{"compound": "tetragonal Co4La", "space_group": "I4/mmm, #139", "method": "r2SCAN", "N(EF) [per eV per atom]": 0.67}
{"compound": "rhombohedral Pt2Pd2Ni", "space_group": "R-3m, #166", "method": "r2SCAN", "N(EF) [per eV per atom]": 0.86}
{"compound": "tetragonal AgPd3Ti2", "space_group": "P4/mmm, #123", "method": "r2SCAN", "N(EF) [per eV per atom]": 0.87}
{"compound": "tetragonal Ni2ZrHf2", "space_group": "P4/mbm, #127", "method": "r2SCAN", "N(EF) [per eV per atom]": 0.88}
{"compound": "Ba4Mg3Zn2", "space_group": "C2/m", "method": "r2SCAN", "N(EF) [per eV per atom]": 0.65}
{"compound": "orthorhombic Rh2SiBi", "space_group": "Pmc2_1, #26", "method": "r2SCAN", "N(EF) [per eV per atom]": 0.20}
{"compound": "orthorhombic TiMn2S4", "space_group": "Imma, #74", "method": "r2SCAN", "N(EF) [per eV per atom]": 0.19}
{"compound": "rhombohedral GaPd6Ba2B", "space_group": "R-3m, #166", "method": "r2SCAN", "N(EF) [per eV per atom]": 0.42}
{"compound": "hexagonal ZnC", "space_group": "P6_3/mmc, #194", "method": "r2SCAN+rVV10", "N(EF) [per eV per atom]": 0.14}
{"compound": "tetragonal In2Pt9Mg", "space_group": "P4/mmm, #123", "method": "r2SCAN", "N(EF) [per eV per atom]": 0.77}
{"compound": "orthorhombic Au3AgPd2", "space_group": "Fddd, #70", "method": "r2SCAN", "N(EF) [per eV per atom]": 0.30}
{"compound": "TaWNi6", "space_group": "Pmm2", "method": "r2SCAN", "N(EF) [per eV per atom]": 0.56}
{"compound": "Ca10Pt7Si3", "space_group": "P63/mcm", "method": "r2SCAN", "N(EF) [per eV per atom]": 0.19}
{"compound": "MgZn2-type Re2Zr", "method": "r2SCAN", "N(EF) [per eV per atom]": 0.76}
{"compound": "Sr4CuAgN2", "space_group": "Amm2", "method": "r2SCAN", "N(EF) [per eV per atom]": 0.094}
{"compound": "Sc5Ag2", "space_group": "Ibam", "method": "r2SCAN", "N(EF) [per eV per atom]": 0.77}
{"compound": "tetragonal Mn2AgGeTe4", "space_group": "I-42m, #121", "method": "r2SCAN+rVV10", "N(EF) [per eV per atom]": 0.041}
{"compound": "Zr2IrPt", "space_group": "Pmc21", "method": "r2SCAN", "N(EF) [per eV per atom]": 0.79}
{"compound": "orthorhombic Ru6VTa5", "space_group": "Immm, #71", "method": "r2SCAN", "N(EF) [per eV per atom]": 0.60}
{"compound": "monoclinic Ir2UGd", "space_group": "P2_1/m, #11", "method": "r2SCAN", "N(EF) [per eV per atom]": 0.67}
{"compound": "monoclinic RhLaGeSi", "space_group": "P2_1/m, #11", "method": "r2SCAN", "N(EF) [per eV per atom]": 0.51}
{"compound": "orthorhombic Cu4ZrHf2Ge4", "space_group": "Immm, #71", "method": "r2SCAN", "N(EF) [per eV per atom]": 0.40}
{"compound": "monoclinic Pd2Gd3", "space_group": "P2_1/c, #14", "method": "r2SCAN", "N(EF) [per eV per atom]": 0.71}
{"compound": "orthorhombic InPt4Zr", "space_group": "Cmcm, #63", "method": "r2SCAN", "N(EF) [per eV per atom]": 0.29}